| crystal | space group | case | theory | MLIP molecular adsorption energy of N2 (MLIP-relaxed structures) [eV] |
|---|---|---|---|---|
| YRu4Ge2 | P42/mnm | (211) surface | PET-MAD | -1.08 |